CH3CH2CH adsorbed on Si-terminated C54-TiSi2(111) | RPBE//rev-vdW-DF2 (remark: the same calculation in rev-vdW-DF2 missed its lab check) | formation energy w.r.t. CH4(g) + H2(g) 2.98 eV
CH3CNHC* on Ru(10-15) | optB88-vdW//rev-vdW-DF2 (remark: the same calculation in rev-vdW-DF2 missed its lab check) | E_form (ref. CH4(g), NH3(g), H2(g)) 2.18 eV
CF3C(O)CC(CF3)O* on Ir(111) | rev-vdW-DF2 (remark: this method missed its lab check) | ΔE_form (ref. H2O(g), CH4(g), HF(g), H2(g)) 8.97 eV
substitutional fluorine impurity (F_O) in amorphous In-Ga-Zn-O of composition In:Ga:Zn = 4:2:3, O position with first-shell In at 2.07, 2.10, 2.17 Å in the undefected host, EF at the CB minimum, (1/2)F2 and (1/2)O2 as energy references | HSE06 (relaxed in HSE06) (remark: a learned potential made the glass; not checked against measurements; one site in one model; the ion has left its site, so it's more like an interstitial near a neutral vacancy) | formation energy in charge state -1 0.17 eV
nitrogen incorporated in place of oxygen in an amorphous In-Ga-O network (In-to-Ga ratio of 3 to 1), O position with first-shell Ga at 1.84, 1.88 Å and In at 2.18 Å in the undefected host, EF at the CB minimum, (1/2)N2 and (1/2)O2 as energy references | HSE06 (relaxed in HSE06) (remark: a learned potential made the glass; not checked against measurements, and a related check on crystals missed; one site in one model) | formation energy in charge state +1 5.10 eV | formation energy in charge state 0 4.78 eV | formation energy in charge state -1 4.15 eV
adsorbed SiFN(CH3)2 on silicon-terminated MoSi2(10-11) (hexagonal polymorph) | RPBE//rev-vdW-DF2 (remark: the same calculation in rev-vdW-DF2 missed its lab check) | E_form relative to CH4, NH3, SiH4, HF and H2 gases 0.51 eV
interstitial H near the monoclinic HfO2(001)/amorphous SiO2 interface, 1.5 Å into the amorphous SiO2 from interface 1, bonded to 1 O at charge +1, bonded to 1 Hf + 1 Si at charge -1, Fermi level at the VBM of monoclinic HfO2, against H2 molecules | DFT (r2SCAN) (remark: one site in one model; not checked against measurements) | defect formation energy in charge state +1 -2.65 eV | defect formation energy in charge state -1 3.74 eV
Mo(acac)2 adsorbed on Mo(321), acac: acetylacetonate | optB88-vdW//rev-vdW-DF2 (remark: the same calculation in rev-vdW-DF2 missed its lab check) | formation energy relative to Mo(s), CH4(g), H2O(g) and H2(g) 4.92 eV
single water molecule incorporated molecularly or as two hydroxyl groups in amorphous InGaZnO4 with a low density of 5.24 g cm⁻³, at a site beside a void where it rests at charge 0 as two hydroxyls, with O bonded to Zn at 2.11 Å, In at 2.19 Å, Zn at 2.23 Å, and O bonded to Zn at 1.95 Å, Zn at 1.95 Å, Fermi level at the conduction band minimum, against water vapour | DD-PBE0 (remark: a learned potential made the glass; not checked against measurements, and a related check on crystals missed; without dispersion; one site in one model) | formation energy in charge state 0 -1.01 eV
Si-terminated HfSi(210) (lattice constants b < c < a) with adsorbed SiHCl2 | rev-vdW-DF2 (remark: this method missed its lab check) | E_form (ref. HCl(g), SiH4(g), H2(g)) -3.28 eV
N vacancy near the Si3N4/polar-Al0.25Ga0.75N interfaces, 2.3 Å into amorphous Si3N4 from interface 2 (N face, (000-1), of Al0.25Ga0.75N), site bonded to 3 Si, EF at the Al0.25Ga0.75N VBM, relative to N2 molecules | HISS (remark: one site in one model; a nearby site is lower; a lower state of another sort isn't counted; the defect moves or rebonds away from this site; not checked against measurements) | defect formation energy in charge state +1 -0.25 eV | defect formation energy in charge state 0 3.21 eV
near-interfacial V_O in an amorphous Al2O3/InGaZn4O7 bilayer, both layers amorphous, 3.0 Å deep in a-Al2O3 from interface 2, bonded to 3 Al, for EF at the valence band edge of a-InGaZn4O7 and O2 molecules as the reservoir | hybrid DFT (HSE06) (remark: one site in one model; not checked against measurements) | defect formation energy in charge state +1 3.86 eV | defect formation energy in charge state 0 6.40 eV
fluorine incorporated in place of oxygen in an amorphous Ga-Zn-O network (Ga-to-Zn ratio of 2 to 1), O position with first-shell Ga at 1.81, 1.88 Å and Zn at 1.99 Å in the undefected host, EF at the CB minimum, (1/2)F2 and (1/2)O2 as energy references | DFT (r2SCAN) (remark: a learned potential made the glass; not checked against measurements; one site in one model) | formation energy in charge state +1 -0.09 eV | formation energy in charge state -1 0.45 eV
CCHCHCHC adsorbed on Cu(111) | rev-vdW-DF2 (remark: this method missed its lab check) | formation energy w.r.t. CH4(g) + H2(g) 7.57 eV
CH3N(C)CH* on W(110) | optB88-vdW//rev-vdW-DF2 (remark: the same calculation in rev-vdW-DF2 missed its lab check) | E_form (ref. CH4(g), NH3(g), H2(g)) 2.38 eV
F on O's site in amorphous In-Zn oxide (In:Zn = 1:5), at an O site originally bonded to Zn at 1.94 Å, In at 2.09 Å, In at 2.25 Å, Fermi level at the conduction band minimum, against ½F2 and ½O2 | DFT (r2SCAN) (remark: a learned potential made the glass; not checked against measurements; one site in one model; may include the glass's own relaxation; in a larger cell the conduction band may take its electrons; includes a lasting rearrangement of the glass) | formation energy in charge state -1 1.03 eV
atomic C adsorbed on Ni/Si-terminated NiSi(111) precovered with 7.8 Si per nm², 1.16 nm² cell | optB88-vdW//rev-vdW-DF2 (remark: the same calculation in rev-vdW-DF2 missed its lab check on clean surfaces; the surface itself rearranges) | formation energy w.r.t. CH4(g) + H2(g) 1.48 eV | shift in adsorption energy vs. the clean surface (positive if weaker) -0.48 eV
adsorbed CHCC on the Si-terminated (111) surface of CoSi2 at a preadsorbed Si coverage of 16.1 atoms nm⁻², slab area 1.12 × 10⁻¹⁴ cm² per cell | RPBE//rev-vdW-DF2 (remark: the same calculation in rev-vdW-DF2 missed its lab check on clean surfaces) | formation energy w.r.t. CH4(g) + H2(g) 6.55 eV | shift in adsorption energy vs. the clean surface (positive if weaker) 0.56 eV
a-In2O3 with interstitial O, peroxide dumbbell when relaxed at charge 0, O–In bonds of 2.13/2.21 Å at one end and 2.18/2.28 Å at the other, εF at CBM, vs. ½O2 | HSE06 (relaxed in HSE06) (remark: a learned potential made the glass; not checked against measurements, and a related check on crystals missed; one site in one model) | formation energy in charge state 0 0.67 eV | formation energy in charge state -1 0.76 eV | formation energy in charge state -2 -0.05 eV
CHCHO* on Rh(111) | RPBE//rev-vdW-DF2 (remark: the same calculation in rev-vdW-DF2 missed its lab check) | E_form (ref. CH4(g), H2O(g), H2(g)) 3.18 eV
a Ge vacancy near the interface of SiO2 on Si0.75Ge0.25(001) strained to Si, 2.1 Å into the Si0.75Ge0.25 from interface 1, at a site bonded to 1 Ge + 3 Si, Fermi level at the VBM of Si0.75Ge0.25, against Ge | hybrid DFT (HSE06) (remark: one site in one model; not checked against measurements) | defect formation energy in charge state +1 2.17 eV | defect formation energy in charge state -2 3.52 eV
SiCl2CH3 adsorbate on the silicon-terminated (112) face of tetragonal-phase WSi2 | RPBE//rev-vdW-DF2 (remark: the same calculation in rev-vdW-DF2 missed its lab check; some starts fell apart, so it may be short-lived) | ΔE_form (ref. CH4(g), SiH4(g), HCl(g), H2(g)) -1.70 eV
substitutional fluorine impurity (F_O) in amorphous In-Ga-Zn-O of composition In:Ga:Zn = 3:1:1, threefold O site in the pristine host with Zn at 1.92 Å and In at 2.06 and 2.08 Å, EF = EC, ½F2 and ½O2 as references | HISS (remark: a learned potential made the glass; not checked against measurements; one site in one model; the ion has left its site, so it's more like an interstitial near a neutral vacancy) | formation energy in charge state -1 -0.42 eV
fluorine incorporated in place of oxygen in an amorphous In-Ga-O network (In-to-Ga ratio of 1 to 5), O position with first-shell Ga at 1.84, 1.84, 1.92 Å in the undefected host, EF at the CB minimum, (1/2)F2 and (1/2)O2 as energy references | DD-PBE0 (remark: a learned potential made the glass; not checked against measurements; one site in one model) | formation energy in charge state +1 1.24 eV | formation energy in charge state -1 0.70 eV
F_i defect in amorphous Ga-Zn oxide, cation ratio Ga:Zn = 1:1, fluoride site at q = -1, bond lengths F–Ga 1.88 Å and F–Zn 2.15 Å, EF at the CBM, referenced to ½F2 | hybrid DFT (HSE06) (remark: a learned potential made the glass; not checked against measurements; one site in one model) | formation energy in charge state -1 -3.83 eV
TaSi2 (#180), neutral Va_Si | RPBE on r2SCAN geometries (remark: not checked against measurements) | E_f (bulk Si reference) 1.81 eV
Ni(CO)3 adsorbed on Al/Ni-terminated NiAl(110) precovered with 5.3 Al(CH3) per nm², 0.94 nm² cell | RPBE//rev-vdW-DF2 (remark: the same calculation in rev-vdW-DF2 missed its lab check on clean surfaces) | formation energy relative to Ni(s), CH4(g), H2O(g) and H2(g) 6.47 eV | shift in adsorption energy vs. the clean surface (positive if weaker) 0.94 eV
N(CH3)2 adsorbed on the nitrogen-terminated (10-11) face of epsilon-phase TaN | rev-vdW-DF2 (remark: this method missed its lab check) | E_form (ref. CH4(g), NH3(g), H2(g)) 0.05 eV
NH adsorbed on Si-terminated NiSi2(111) | optB88-vdW//rev-vdW-DF2 (remark: the same calculation in rev-vdW-DF2 missed its lab check) | formation energy w.r.t. NH3(g) + H2(g) 0.28 eV
substitutional chlorine impurity (Cl_O) in amorphous In-Ga-Zn-O of composition In:Ga:Zn = 1:3:2, O position with first-shell Ga at 1.82, 1.88 Å and Zn at 1.94 Å in the undefected host, EF at the CB minimum, (1/2)Cl2 and (1/2)O2 as energy references | hybrid DFT (HSE06) (remark: a learned potential made the glass; not checked against measurements; one site in one model) | formation energy in charge state +1 2.32 eV
substitutional chlorine impurity (Cl_O) in amorphous In-Ga-Zn-O of composition In:Ga:Zn = 1:4:1, O position with first-shell Ga at 1.88, 1.89, 2.00 Å in the undefected host, EF at the CB minimum, (1/2)Cl2 and (1/2)O2 as energy references | DFT (r2SCAN) (remark: a learned potential made the glass; not checked against measurements; one site in one model; may include the glass's own relaxation; includes a lasting rearrangement of the glass) | formation energy in charge state +1 2.40 eV
CCCC(ads) on CoSi(100) with Co/Si termination | RPBE//rev-vdW-DF2 (remark: the same calculation in rev-vdW-DF2 missed its lab check) | formation energy w.r.t. CH4(g) + H2(g) 9.10 eV